First-principles data

crystal  system  theory  remark  isotropic ²⁹Si hyperfine coupling a [MHz]  axial ²⁹Si hyperfine coupling b (A∥ = a + 2b) [MHz]
diamond cubic Si  Rhᵢ, charge 0, spin 1/2, about C2v symmetry, nucleus: Si with 4 Si at 2.36 Å, 6.05 Å from the atom with the most spin, mean of 4 alike  PBEsol on HSE06 geometries  not a gapped ground state in this method; sensitive to the k-mesh; the isotropic part lacks core polarization  -2.44  -0.81